Simulation summary

HISS run on LiSrRhF6 (P312) (remark: doubtful) finished: hole mass (harmonic mean over directions) = 6.244 m_e
PBEsol run on ZnSiGeO5 (C2/c, No. 15) (remark: doubtful) finished: hole mass (harmonic mean over directions) = 2.438 m_e
r2SCAN run on ordered CdS0.2Se0.8 (R3m, No. 160) finished: hole mass (harmonic mean over directions) = 0.267 m_e
r2SCAN run on NaBTiO4 (I-4, No. 82) (remark: doubtful) finished: hole mass (harmonic mean over directions) = 3.577 m_e